Relaxed structures from a DFT study of the reaction O-H* + SiH2Cl2 → O-SiH2Cl* + HCl (first ligand exchange) on amorphous InGaZnO4 with 6.9 OH per nm²

They can include metastable forms, forms that only their symmetry keeps from distorting, and reference structures, such as a clean host or a free molecule. Many lattices were held, and may come from another functional. Learned potentials proposed many of the starting structures, and made any amorphous part.

A slab (2 Cl, 12 Ga, 16 H, 12 In, 55 O, 1 Si and 12 Zn atoms), relaxed in r2SCAN+rVV10 with the first 49 atoms held:
110
Lattice="10.829 0 0 0.3179 10.7511 0 0 0 27.5" pbc="T T F"
H 6.159 1.301 6.038
H 9.985 6.903 6
O 6.706 1.677 6.732
H 1.831 8.44 6.737
O 10.09 6.826 6.95
O 8.868 9.608 7.05
H 6.772 5.285 7.134
O 2.513 8.651 7.381
H 3.297 10.146 7.561
Zn 3.717 7.121 7.902
Zn 6.086 3.032 8.03
O 6.423 4.947 7.963
O 2.601 5.678 8.016
In 7.698 0.346 8.124
Zn 0.766 6.134 8.088
Ga 9.493 8.29 8.071
O 3.888 10.652 8.162
O 5.386 7.717 8.442
O 4.489 2.702 9.114
O 0.259 7.92 9.051
O 1.716 3.176 9.243
Zn 1.709 9.127 9.236
Ga 4.83 9.322 9.173
O 7.258 2.042 9.269
In 2.622 1.39 9.402
H 9.552 5.044 9.396
O 10.501 5.272 9.447
O 6.345 10.305 9.376
O 8.415 7.617 9.45
In 3.377 4.463 9.578
In 6.727 6.307 9.645
O 9.246 10.389 9.787
O 0.994 0.127 9.881
O 3.435 8.629 10.243
In 5.629 1.426 10.6
O 8.09 4.944 10.619
O 4.987 5.459 10.582
Ga 10.218 0.599 10.681
O 9.913 2.411 10.734
Zn 8.079 2.971 10.749
In 10.23 7.105 10.838
In 7.68 9.351 10.783
In 0.573 3.853 10.89
O 3.678 0.929 11.12
O 2.184 5.177 11.183
Zn 4.381 7.154 11.381
O 6.287 7.765 11.385
O 6.467 2.804 11.964
Zn 2.419 8.977 11.968
O 0.551 8.517 11.891
O 6.577 0.064 11.984
O 1.542 2.356 12.124
O 10.401 5.532 12.21
Zn 5.661 4.567 12.299
O 9.965 0.346 12.537
Ga 8.677 4.975 12.452
O 8.744 8.316 12.509
Ga 2.904 1.192 12.878
O 3.317 7.322 12.909
Ga 7.076 7.534 13.075
Ga 10.275 9.341 13.123
O 8.906 3.286 13.203
O 7.163 5.709 13.22
In 2.308 5.429 13.277
O 3.051 10.101 13.336
In 10.763 2.187 13.471
In 6.58 1.286 13.593
O 4.258 4.603 13.674
O 4.476 1.645 13.875
Zn 4.088 8.617 14.171
O 6.007 8.427 14.281
O 1.637 1.333 14.473
O 1.038 4.063 14.536
O 1.243 6.637 14.728
Ga 4.748 3.242 14.782
O 10.754 9.604 14.893
O 7.476 0.018 15.031
O 6.624 2.963 14.996
Ga 8.422 3.408 15.031
H 1.777 7.339 15.171
Zn 1.859 10.307 15.217
O 9.162 5.042 15.419
O 9.746 2.148 15.471
Ga 7.003 9.232 15.611
Ga 0.236 5.376 15.72
O 2.806 8.648 15.684
Zn 9.238 0.35 15.788
O 8.254 7.976 16.012
In 1.578 2.58 16.121
O 3.685 3.174 16.326
Zn 10.243 8.458 16.398
H 3.142 8.542 16.581
Ga 8.558 6.284 16.694
O 1.484 0.682 17.04
H 4.176 2.718 17.033
O 10.381 6.67 17.005
O 5.898 9.632 17.062
O 0.917 4.269 17.167
O 10.043 10.146 17.434
H 5.735 0.449 17.512
H 0.704 0.455 17.569
O 7.484 5.375 17.798
H 6.621 5.778 17.941
Cl 4.563 7.048 17.935
H 0.486 4.352 18.022
Cl 5.958 1.644 18.071
H 9.415 10.137 18.163
Si 5.64 8.763 18.404
H 6.894 8.276 19.019
H 4.808 9.533 19.345

A slab (2 Cl, 12 Ga, 16 H, 12 In, 55 O, 1 Si and 12 Zn atoms), relaxed in r2SCAN+rVV10 with the first 49 atoms held:
110
Lattice="10.829 0 0 0.3179 10.7511 0 0 0 27.5" pbc="T T F"
H 6.159 1.301 6.038
H 9.985 6.903 6
O 6.706 1.677 6.732
H 1.831 8.44 6.737
O 10.09 6.826 6.95
O 8.868 9.608 7.05
H 6.772 5.285 7.134
O 2.513 8.651 7.381
H 3.297 10.146 7.561
Zn 3.717 7.121 7.902
Zn 6.086 3.032 8.03
O 6.423 4.947 7.963
O 2.601 5.678 8.016
In 7.698 0.346 8.124
Zn 0.766 6.134 8.088
Ga 9.493 8.29 8.071
O 3.888 10.652 8.162
O 5.386 7.717 8.442
O 4.489 2.702 9.114
O 0.259 7.92 9.051
O 1.716 3.176 9.243
Zn 1.709 9.127 9.236
Ga 4.83 9.322 9.173
O 7.258 2.042 9.269
In 2.622 1.39 9.402
H 9.552 5.044 9.396
O 10.501 5.272 9.447
O 6.345 10.305 9.376
O 8.415 7.617 9.45
In 3.377 4.463 9.578
In 6.727 6.307 9.645
O 9.246 10.389 9.787
O 0.994 0.127 9.881
O 3.435 8.629 10.243
In 5.629 1.426 10.6
O 8.09 4.944 10.619
O 4.987 5.459 10.582
Ga 10.218 0.599 10.681
O 9.913 2.411 10.734
Zn 8.079 2.971 10.749
In 10.23 7.105 10.838
In 7.68 9.351 10.783
In 0.573 3.853 10.89
O 3.678 0.929 11.12
O 2.184 5.177 11.183
Zn 4.381 7.154 11.381
O 6.287 7.765 11.385
O 6.467 2.804 11.964
Zn 2.419 8.977 11.968
O 0.551 8.519 11.887
O 6.577 0.065 11.971
O 1.55 2.358 12.123
O 10.394 5.528 12.21
Zn 5.652 4.568 12.297
O 9.968 0.35 12.538
Ga 8.671 4.97 12.456
O 8.746 8.313 12.51
Ga 2.916 1.186 12.885
O 3.318 7.307 12.908
Ga 7.076 7.532 13.069
Ga 10.277 9.344 13.123
O 8.889 3.28 13.218
O 7.156 5.707 13.22
In 2.311 5.414 13.283
O 3.064 10.091 13.338
In 10.774 2.195 13.472
In 6.619 1.295 13.57
O 4.262 4.578 13.68
O 4.504 1.627 13.877
Zn 4.079 8.585 14.184
O 6.013 8.448 14.271
O 1.652 1.332 14.469
O 1.015 4.06 14.528
O 1.247 6.628 14.73
Ga 4.755 3.221 14.796
O 10.785 9.592 14.886
O 7.885 10.742 14.94
O 6.632 2.897 15.075
Ga 8.426 3.408 15.052
H 1.781 7.327 15.179
Zn 1.882 10.301 15.223
O 9.137 5.054 15.436
O 9.766 2.159 15.48
Ga 7.028 9.24 15.577
Ga 0.221 5.38 15.721
O 2.808 8.63 15.694
Zn 9.301 0.341 15.756
In 1.57 2.582 16.122
O 8.271 8.032 16.063
O 3.671 3.162 16.315
Zn 10.274 8.466 16.411
H 3.217 8.499 16.561
H 5.948 0.56 16.671
Ga 8.541 6.311 16.716
O 5.999 10.381 16.795
O 1.469 0.682 17.024
O 10.375 6.676 17.002
H 4.106 2.748 17.088
O 0.898 4.268 17.155
O 10.076 10.163 17.429
H 0.7 0.444 17.565
Cl 5.23 7.896 17.607
O 7.42 5.422 17.779
H 0.534 4.387 18.037
H 6.687 5.977 18.073
H 9.454 10.145 18.163
H 3.743 10.093 18.326
Si 5.207 10.108 18.305
Cl 5.029 1.555 18.697
H 6.059 9.766 19.449

A slab (2 Cl, 12 Ga, 16 H, 12 In, 55 O, 1 Si and 12 Zn atoms), relaxed in r2SCAN+rVV10 with the first 49 atoms held:
110
Lattice="10.829 0 0 0.3179 10.7511 0 0 0 27.5" pbc="T T F"
H 6.159 1.301 6.038
H 9.985 6.903 6
O 6.706 1.677 6.732
H 1.831 8.44 6.737
O 10.09 6.826 6.95
O 8.868 9.608 7.05
H 6.772 5.285 7.134
O 2.513 8.651 7.381
H 3.297 10.146 7.561
Zn 3.717 7.121 7.902
Zn 6.086 3.032 8.03
O 6.423 4.947 7.963
O 2.601 5.678 8.016
In 7.698 0.346 8.124
Zn 0.766 6.134 8.088
Ga 9.493 8.29 8.071
O 3.888 10.652 8.162
O 5.386 7.717 8.442
O 4.489 2.702 9.114
O 0.259 7.92 9.051
O 1.716 3.176 9.243
Zn 1.709 9.127 9.236
Ga 4.83 9.322 9.173
O 7.258 2.042 9.269
In 2.622 1.39 9.402
H 9.552 5.044 9.396
O 10.501 5.272 9.447
O 6.345 10.305 9.376
O 8.415 7.617 9.45
In 3.377 4.463 9.578
In 6.727 6.307 9.645
O 9.246 10.389 9.787
O 0.994 0.127 9.881
O 3.435 8.629 10.243
In 5.629 1.426 10.6
O 8.09 4.944 10.619
O 4.987 5.459 10.582
Ga 10.218 0.599 10.681
O 9.913 2.411 10.734
Zn 8.079 2.971 10.749
In 10.23 7.105 10.838
In 7.68 9.351 10.783
In 0.573 3.853 10.89
O 3.678 0.929 11.12
O 2.184 5.177 11.183
Zn 4.381 7.154 11.381
O 6.287 7.765 11.385
O 6.467 2.804 11.964
Zn 2.419 8.977 11.968
O 0.551 8.514 11.893
O 6.58 0.068 11.984
O 1.547 2.356 12.124
O 10.398 5.529 12.209
Zn 5.659 4.57 12.292
O 9.968 0.343 12.537
Ga 8.678 4.965 12.454
O 8.744 8.316 12.513
Ga 2.908 1.188 12.885
O 3.319 7.316 12.907
Ga 7.079 7.52 13.062
Ga 10.283 9.339 13.133
O 8.892 3.275 13.213
O 7.163 5.7 13.22
In 2.312 5.422 13.279
O 3.06 10.099 13.331
In 10.765 2.186 13.466
In 6.596 1.305 13.584
O 4.272 4.606 13.674
O 4.481 1.644 13.898
Zn 4.074 8.603 14.184
O 6.008 8.442 14.253
O 1.643 1.33 14.473
O 1.005 4.068 14.521
O 1.275 6.636 14.741
Ga 4.753 3.242 14.789
O 10.761 9.596 14.901
O 7.507 0.045 15.02
O 6.629 2.942 15.043
Ga 8.429 3.416 15.047
H 1.8 7.346 15.184
Zn 1.861 10.305 15.245
O 9.165 5.048 15.43
O 9.77 2.165 15.484
Ga 7.063 9.221 15.523
Ga 0.24 5.396 15.719
O 2.814 8.652 15.696
Zn 9.278 0.358 15.806
O 8.274 7.984 16.002
In 1.518 2.576 16.118
O 3.651 3.175 16.307
Zn 10.255 8.477 16.455
H 3.221 8.523 16.566
Ga 8.552 6.29 16.713
H 3.733 3.936 16.896
O 1.432 0.687 17.033
O 10.38 6.672 17.009
O 6.02 9.915 17.025
H 5.991 0.092 17.118
O 1.002 4.32 17.163
O 10.044 10.16 17.446
H 0.666 0.446 17.578
Cl 4.952 7.432 17.666
O 7.439 5.382 17.764
H 0.569 4.414 18.018
H 6.638 5.889 17.962
H 9.379 10.213 18.15
Si 6.146 9.162 18.596
H 7.257 8.231 18.829
Cl 7.069 0.17 19.23
H 5.067 9.448 19.542

A slab (2 Cl, 12 Ga, 16 H, 12 In, 55 O, 1 Si and 12 Zn atoms), relaxed in r2SCAN+rVV10 with the first 49 atoms held:
110
Lattice="10.829 0 0 0.3179 10.7511 0 0 0 27.5" pbc="T T F"
H 6.159 1.301 6.038
H 9.985 6.903 6
O 6.706 1.677 6.732
H 1.831 8.44 6.737
O 10.09 6.826 6.95
O 8.868 9.608 7.05
H 6.772 5.285 7.134
O 2.513 8.651 7.381
H 3.297 10.146 7.561
Zn 3.717 7.121 7.902
Zn 6.086 3.032 8.03
O 6.423 4.947 7.963
O 2.601 5.678 8.016
In 7.698 0.346 8.124
Zn 0.766 6.134 8.088
Ga 9.493 8.29 8.071
O 3.888 10.652 8.162
O 5.386 7.717 8.442
O 4.489 2.702 9.114
O 0.259 7.92 9.051
O 1.716 3.176 9.243
Zn 1.709 9.127 9.236
Ga 4.83 9.322 9.173
O 7.258 2.042 9.269
In 2.622 1.39 9.402
H 9.552 5.044 9.396
O 10.501 5.272 9.447
O 6.345 10.305 9.376
O 8.415 7.617 9.45
In 3.377 4.463 9.578
In 6.727 6.307 9.645
O 9.246 10.389 9.787
O 0.994 0.127 9.881
O 3.435 8.629 10.243
In 5.629 1.426 10.6
O 8.09 4.944 10.619
O 4.987 5.459 10.582
Ga 10.218 0.599 10.681
O 9.913 2.411 10.734
Zn 8.079 2.971 10.749
In 10.23 7.105 10.838
In 7.68 9.351 10.783
In 0.573 3.853 10.89
O 3.678 0.929 11.12
O 2.184 5.177 11.183
Zn 4.381 7.154 11.381
O 6.287 7.765 11.385
O 6.467 2.804 11.964
Zn 2.419 8.977 11.968
O 0.556 8.513 11.888
O 6.579 0.07 11.976
O 1.544 2.358 12.121
O 10.404 5.531 12.214
Zn 5.665 4.574 12.297
O 9.962 0.343 12.534
Ga 8.679 4.971 12.45
O 8.757 8.308 12.488
Ga 2.901 1.192 12.878
O 3.307 7.322 12.906
Ga 7.089 7.534 13.075
Ga 10.277 9.336 13.119
O 8.897 3.277 13.204
O 7.171 5.705 13.22
In 2.306 5.434 13.284
O 3.045 10.105 13.331
In 10.757 2.182 13.455
In 6.577 1.283 13.592
O 4.265 4.61 13.675
O 4.467 1.645 13.895
O 6.007 8.438 14.231
Zn 4.095 8.62 14.169
O 1.63 1.331 14.468
O 0.983 4.078 14.526
Ga 4.745 3.241 14.783
O 1.313 6.63 14.812
O 10.775 9.599 14.883
O 7.482 0.026 15.014
O 6.618 2.945 15.033
Ga 8.418 3.397 15.029
Zn 1.877 10.29 15.21
H 1.847 7.311 15.281
O 9.141 5.026 15.448
O 9.761 2.151 15.483
Ga 6.929 9.265 15.617
Ga 0.217 5.394 15.738
O 2.888 8.679 15.739
Zn 9.239 0.337 15.759
O 8.236 8.015 15.914
In 1.488 2.572 16.108
O 3.633 3.153 16.3
Zn 10.209 8.47 16.382
H 3.405 8.79 16.549
Ga 8.484 6.33 16.63
H 3.734 3.888 16.917
O 5.636 9.65 16.858
H 5.498 10.604 16.9
O 1.43 0.685 17.039
O 10.314 6.679 16.999
O 0.983 4.316 17.181
O 10.011 10.15 17.43
H 0.647 0.436 17.554
O 7.233 5.493 17.604
H 0.526 4.391 18.025
H 6.607 6.101 18.011
H 9.333 10.104 18.112
Cl 4.392 7.287 18.565
H 4.838 10.087 19.297
Cl 7.383 8.623 19.391
Si 5.348 8.755 19.634
H 5.11 8.42 21.05

A slab (2 Cl, 12 Ga, 16 H, 12 In, 55 O, 1 Si and 12 Zn atoms), relaxed in r2SCAN+rVV10 with the first 49 atoms held:
110
Lattice="10.829 0 0 0.3179 10.7511 0 0 0 27.5" pbc="T T F"
H 6.159 1.301 6.038
H 9.985 6.903 6
O 6.706 1.677 6.732
H 1.831 8.44 6.737
O 10.09 6.826 6.95
O 8.868 9.608 7.05
H 6.772 5.285 7.134
O 2.513 8.651 7.381
H 3.297 10.146 7.561
Zn 3.717 7.121 7.902
Zn 6.086 3.032 8.03
O 6.423 4.947 7.963
O 2.601 5.678 8.016
In 7.698 0.346 8.124
Zn 0.766 6.134 8.088
Ga 9.493 8.29 8.071
O 3.888 10.652 8.162
O 5.386 7.717 8.442
O 4.489 2.702 9.114
O 0.259 7.92 9.051
O 1.716 3.176 9.243
Zn 1.709 9.127 9.236
Ga 4.83 9.322 9.173
O 7.258 2.042 9.269
In 2.622 1.39 9.402
H 9.552 5.044 9.396
O 10.501 5.272 9.447
O 6.345 10.305 9.376
O 8.415 7.617 9.45
In 3.377 4.463 9.578
In 6.727 6.307 9.645
O 9.246 10.389 9.787
O 0.994 0.127 9.881
O 3.435 8.629 10.243
In 5.629 1.426 10.6
O 8.09 4.944 10.619
O 4.987 5.459 10.582
Ga 10.218 0.599 10.681
O 9.913 2.411 10.734
Zn 8.079 2.971 10.749
In 10.23 7.105 10.838
In 7.68 9.351 10.783
In 0.573 3.853 10.89
O 3.678 0.929 11.12
O 2.184 5.177 11.183
Zn 4.381 7.154 11.381
O 6.287 7.765 11.385
O 6.467 2.804 11.964
Zn 2.419 8.977 11.968
O 0.556 8.516 11.885
O 6.578 0.07 11.975
O 1.545 2.363 12.126
O 10.404 5.533 12.217
Zn 5.665 4.573 12.299
Ga 8.679 4.971 12.446
O 9.958 0.346 12.532
O 8.76 8.305 12.486
Ga 2.902 1.19 12.878
O 3.307 7.318 12.906
Ga 7.093 7.532 13.07
Ga 10.278 9.339 13.117
O 8.901 3.288 13.219
O 7.175 5.703 13.223
In 2.304 5.428 13.286
O 3.055 10.101 13.33
In 10.756 2.179 13.458
In 6.581 1.277 13.594
O 4.262 4.601 13.676
O 4.47 1.632 13.902
O 6.019 8.427 14.234
Zn 4.104 8.611 14.169
O 1.63 1.328 14.465
O 0.966 4.074 14.535
Ga 4.742 3.231 14.784
O 1.332 6.61 14.831
O 10.786 9.596 14.875
O 7.492 0.008 15.001
O 6.617 2.942 15.04
Ga 8.418 3.393 15.04
Zn 1.887 10.283 15.208
H 1.864 7.295 15.297
O 9.759 2.141 15.486
O 9.118 5.012 15.528
Ga 6.926 9.261 15.631
Zn 9.231 0.33 15.781
Ga 0.216 5.385 15.756
O 2.912 8.68 15.751
O 8.246 8.037 15.974
In 1.482 2.559 16.112
O 3.626 3.149 16.299
Zn 10.239 8.476 16.384
H 3.461 8.833 16.534
Ga 8.505 6.352 16.69
H 5.322 10.552 16.728
O 5.588 9.629 16.832
H 3.72 3.895 16.903
O 1.465 0.674 17.039
O 10.345 6.688 17.006
O 0.971 4.294 17.197
O 10.093 10.159 17.426
H 0.67 0.407 17.53
O 7.268 5.652 17.786
H 0.49 4.348 18.029
H 9.442 10.109 18.135
Cl 6.833 1.422 18.218
H 6.758 6.341 18.224
H 5.052 10.495 19.327
Cl 7.588 9.071 19.468
Si 6.15 0.043 19.566
H 6.396 0.603 20.907

A slab (2 Cl, 12 Ga, 16 H, 12 In, 55 O, 1 Si and 12 Zn atoms), relaxed in r2SCAN+rVV10 with the first 49 atoms held:
110
Lattice="10.829 0 0 0.3179 10.7511 0 0 0 27.5" pbc="T T F"
H 6.159 1.301 6.038
H 9.985 6.903 6
O 6.706 1.677 6.732
H 1.831 8.44 6.737
O 10.09 6.826 6.95
O 8.868 9.608 7.05
H 6.772 5.285 7.134
O 2.513 8.651 7.381
H 3.297 10.146 7.561
Zn 3.717 7.121 7.902
Zn 6.086 3.032 8.03
O 6.423 4.947 7.963
O 2.601 5.678 8.016
In 7.698 0.346 8.124
Zn 0.766 6.134 8.088
Ga 9.493 8.29 8.071
O 3.888 10.652 8.162
O 5.386 7.717 8.442
O 4.489 2.702 9.114
O 0.259 7.92 9.051
O 1.716 3.176 9.243
Zn 1.709 9.127 9.236
Ga 4.83 9.322 9.173
O 7.258 2.042 9.269
In 2.622 1.39 9.402
H 9.552 5.044 9.396
O 10.501 5.272 9.447
O 6.345 10.305 9.376
O 8.415 7.617 9.45
In 3.377 4.463 9.578
In 6.727 6.307 9.645
O 9.246 10.389 9.787
O 0.994 0.127 9.881
O 3.435 8.629 10.243
In 5.629 1.426 10.6
O 8.09 4.944 10.619
O 4.987 5.459 10.582
Ga 10.218 0.599 10.681
O 9.913 2.411 10.734
Zn 8.079 2.971 10.749
In 10.23 7.105 10.838
In 7.68 9.351 10.783
In 0.573 3.853 10.89
O 3.678 0.929 11.12
O 2.184 5.177 11.183
Zn 4.381 7.154 11.381
O 6.287 7.765 11.385
O 6.467 2.804 11.964
Zn 2.419 8.977 11.968
O 0.558 8.523 11.875
O 6.593 0.083 11.984
O 1.537 2.361 12.237
O 10.413 5.535 12.215
Zn 5.667 4.574 12.29
Ga 8.682 4.977 12.448
O 8.763 8.304 12.448
O 9.975 0.36 12.537
Ga 2.922 1.224 12.858
O 3.282 7.338 12.897
Ga 7.102 7.546 13.084
Ga 10.251 9.343 13.08
O 8.905 3.295 13.204
O 7.172 5.716 13.217
In 2.266 5.443 13.291
O 3.013 10.152 13.313
In 6.526 1.274 13.619
In 10.752 2.182 13.567
O 4.234 4.631 13.632
O 4.428 1.693 13.888
O 5.991 8.527 14.14
Zn 4.095 8.575 14.178
O 0.962 4.097 14.561
O 1.541 1.302 14.735
Ga 4.733 3.303 14.778
O 1.242 6.67 14.787
O 10.757 9.624 14.833
O 6.581 2.977 15.008
Ga 8.373 3.421 15.017
Zn 1.858 10.177 14.976
O 7.35 0.067 15.135
H 1.818 7.289 15.287
O 9.661 2.151 15.494
O 9.092 5.04 15.462
O 8.308 8.051 15.634
Ga 6.879 9.221 15.628
O 2.875 8.694 15.73
Zn 9.152 0.339 15.752
Ga 10.985 5.438 15.758
In 1.554 2.72 16.213
O 3.635 3.321 16.273
Zn 10.235 8.492 16.329
Ga 8.414 6.425 16.532
H 3.48 8.851 16.476
O 5.576 9.009 16.861
O 10.232 6.736 16.988
H 3.307 0.327 17.242
H 4.02 3.291 17.162
O 0.92 4.441 17.194
O 10.191 10.206 17.359
O 6.987 5.894 17.465
H 6.402 6.643 17.644
H 0.483 0.671 17.68
H 5.572 9.566 17.661
O 1.217 1.315 17.789
H 0.566 4.529 18.084
H 9.675 10.208 18.172
Si 2.736 0.612 18.585
Cl 3.183 2.549 19.284
H 2.204 10.455 19.377
Cl 4.895 10.485 19.518

A slab (2 Cl, 12 Ga, 16 H, 12 In, 55 O, 1 Si and 12 Zn atoms), relaxed in r2SCAN+rVV10 with the first 49 atoms held:
110
Lattice="10.829 0 0 0.3179 10.7511 0 0 0 27.5" pbc="T T F"
H 6.159 1.301 6.038
H 9.985 6.903 6
O 6.706 1.677 6.732
H 1.831 8.44 6.737
O 10.09 6.826 6.95
O 8.868 9.608 7.05
H 6.772 5.285 7.134
O 2.513 8.651 7.381
H 3.297 10.146 7.561
Zn 3.717 7.121 7.902
Zn 6.086 3.032 8.03
O 6.423 4.947 7.963
O 2.601 5.678 8.016
In 7.698 0.346 8.124
Zn 0.766 6.134 8.088
Ga 9.493 8.29 8.071
O 3.888 10.652 8.162
O 5.386 7.717 8.442
O 4.489 2.702 9.114
O 0.259 7.92 9.051
O 1.716 3.176 9.243
Zn 1.709 9.127 9.236
Ga 4.83 9.322 9.173
O 7.258 2.042 9.269
In 2.622 1.39 9.402
H 9.552 5.044 9.396
O 10.501 5.272 9.447
O 6.345 10.305 9.376
O 8.415 7.617 9.45
In 3.377 4.463 9.578
In 6.727 6.307 9.645
O 9.246 10.389 9.787
O 0.994 0.127 9.881
O 3.435 8.629 10.243
In 5.629 1.426 10.6
O 8.09 4.944 10.619
O 4.987 5.459 10.582
Ga 10.218 0.599 10.681
O 9.913 2.411 10.734
Zn 8.079 2.971 10.749
In 10.23 7.105 10.838
In 7.68 9.351 10.783
In 0.573 3.853 10.89
O 3.678 0.929 11.12
O 2.184 5.177 11.183
Zn 4.381 7.154 11.381
O 6.287 7.765 11.385
O 6.467 2.804 11.964
Zn 2.419 8.977 11.968
O 0.568 8.508 11.877
O 6.592 0.075 11.976
O 1.541 2.366 12.126
O 10.397 5.539 12.223
Zn 5.65 4.564 12.298
Ga 8.668 4.974 12.442
O 8.77 8.316 12.441
O 9.953 0.358 12.528
Ga 2.904 1.195 12.874
O 3.304 7.305 12.913
Ga 7.12 7.541 13.094
Ga 10.276 9.347 13.076
O 8.906 3.314 13.248
O 7.167 5.709 13.231
In 2.285 5.411 13.29
O 3.058 10.095 13.336
In 10.762 2.191 13.472
In 6.55 1.269 13.598
O 4.216 4.538 13.63
O 4.467 1.632 13.877
O 6.022 8.528 14.204
Zn 4.109 8.592 14.157
O 1.646 1.337 14.462
O 0.921 4.045 14.554
Ga 4.714 3.223 14.802
O 10.834 9.628 14.816
O 1.358 6.548 14.888
O 6.594 2.919 15.047
O 7.488 0.053 15.053
Ga 8.395 3.334 15.057
Zn 1.923 10.287 15.174
H 1.915 7.241 15.314
O 8.416 7.864 15.396
O 9.759 2.107 15.477
Ga 7.124 9.186 15.532
O 2.902 8.65 15.734
Zn 9.28 0.309 15.774
O 9.082 4.876 15.755
Ga 0.247 5.302 15.842
In 1.523 2.521 16.143
Cl 5.166 5.927 16.247
Zn 10.396 8.403 16.204
O 3.633 2.996 16.301
Ga 8.569 6.436 16.551
H 3.305 8.67 16.609
O 1.419 0.598 17.004
O 10.375 6.7 16.983
H 3.817 3.566 17.08
O 6.437 9.053 17.24
O 0.861 4.166 17.284
O 9.975 9.982 17.355
H 0.672 0.348 17.565
H 6.249 9.883 17.688
H 7.025 7.682 17.823
H 1.506 4.553 17.897
O 7.311 6.714 17.92
H 9.318 9.883 18.05
Si 5.763 5.78 18.259
H 6.527 4.559 18.559
Cl 3.816 4.668 18.852
H 5.336 6.854 19.166

A slab (1 Cl, 12 Ga, 15 H, 12 In, 55 O, 1 Si and 12 Zn atoms), relaxed in r2SCAN+rVV10 with the first 49 atoms held:
108
Lattice="10.829 0 0 0.3179 10.7511 0 0 0 27.5" pbc="T T F"
H 6.159 1.301 6.038
H 9.985 6.903 6
O 6.706 1.677 6.732
H 1.831 8.44 6.737
O 10.09 6.826 6.95
O 8.868 9.608 7.05
H 6.772 5.285 7.134
O 2.513 8.651 7.381
H 3.297 10.146 7.561
Zn 3.717 7.121 7.902
Zn 6.086 3.032 8.03
O 6.423 4.947 7.963
O 2.601 5.678 8.016
In 7.698 0.346 8.124
Zn 0.766 6.134 8.088
Ga 9.493 8.29 8.071
O 3.888 10.652 8.162
O 5.386 7.717 8.442
O 4.489 2.702 9.114
O 0.259 7.92 9.051
O 1.716 3.176 9.243
Zn 1.709 9.127 9.236
Ga 4.83 9.322 9.173
O 7.258 2.042 9.269
In 2.622 1.39 9.402
H 9.552 5.044 9.396
O 10.501 5.272 9.447
O 6.345 10.305 9.376
O 8.415 7.617 9.45
In 3.377 4.463 9.578
In 6.727 6.307 9.645
O 9.246 10.389 9.787
O 0.994 0.127 9.881
O 3.435 8.629 10.243
In 5.629 1.426 10.6
O 8.09 4.944 10.619
O 4.987 5.459 10.582
Ga 10.218 0.599 10.681
O 9.913 2.411 10.734
Zn 8.079 2.971 10.749
In 10.23 7.105 10.838
In 7.68 9.351 10.783
In 0.573 3.853 10.89
O 3.678 0.929 11.12
O 2.184 5.177 11.183
Zn 4.381 7.154 11.381
O 6.287 7.765 11.385
O 6.467 2.804 11.964
Zn 2.419 8.977 11.968
O 0.561 8.51 11.882
O 6.588 0.074 11.979
O 1.539 2.363 12.127
O 10.404 5.536 12.221
Zn 5.661 4.571 12.3
Ga 8.677 4.975 12.444
O 9.957 0.348 12.532
O 8.766 8.311 12.466
Ga 2.895 1.192 12.872
O 3.297 7.316 12.904
Ga 7.106 7.539 13.08
Ga 10.281 9.339 13.101
O 8.905 3.292 13.211
O 7.176 5.709 13.231
In 2.295 5.428 13.289
O 3.041 10.104 13.333
In 10.759 2.18 13.467
In 6.549 1.271 13.602
O 4.255 4.607 13.673
O 4.458 1.649 13.873
O 5.998 8.469 14.196
Zn 4.089 8.605 14.163
O 1.638 1.338 14.473
O 0.968 4.069 14.544
Ga 4.721 3.235 14.783
O 1.317 6.612 14.844
O 10.804 9.621 14.854
O 6.598 2.953 15.04
Ga 8.404 3.365 15.024
O 7.429 0.045 15.076
Zn 1.906 10.294 15.209
H 1.872 7.275 15.312
O 9.741 2.12 15.471
O 9.114 4.964 15.555
O 8.332 7.967 15.623
Ga 6.965 9.213 15.591
Zn 9.227 0.314 15.748
Ga 0.22 5.36 15.772
O 2.921 8.685 15.758
In 1.513 2.556 16.129
O 3.618 3.114 16.282
Zn 10.289 8.443 16.296
Ga 8.512 6.396 16.566
H 3.46 8.801 16.553
H 4.87 6.458 16.774
O 1.42 0.662 17.038
O 10.323 6.688 16.997
O 5.801 9.202 16.994
H 3.891 3.619 17.068
O 0.941 4.272 17.207
O 9.997 10.083 17.391
H 0.631 0.409 17.541
H 5.809 10.014 17.511
O 7.222 6.036 17.76
Si 5.658 6.269 18.015
H 0.501 4.339 18.06
H 9.362 10.023 18.109
Cl 4.909 4.48 18.825
H 5.364 7.26 19.062
